compound & symmetry & method & remark & energy relative to the I-42d phase [meV/atom] \\
\hline
CuInS2 & P3m1 & LAK & doubtful: it includes the strain energy of another functional's geometry & 92.99 \\